Calculated properties

Within HSE06 ΔSCF on r²SCAN geometries, a pair made of a Hf substitutional on In and an In vacancy defect in GaInO₄Zn (space group P2/m, #10) (Ga and Zn ordered in rows, charge -2, on the In site with 6 O at 2.15 to 2.21 Å and the In site with 6 O at 2.17 to 2.23 Å, atom: O with 1 Zn at 1.88 Å and 2 In at 2.06 Å, 2.4 Å from the defect) (remark: such values missed their lab check) is found to have an O 1s core-level shift relative to the same site in the perfect crystal of -1.61 eV and an O 1s core-level shift with respect to the site-averaged pristine bulk value of -1.85 eV.